Simulation summary

| Formula | Symmetry | Functional | Volume [Å3/atom] |
|---|---|---|---|
| As9Se4S2 | P-1 | PET-OMAD-S (machine-learned potential) | 21 |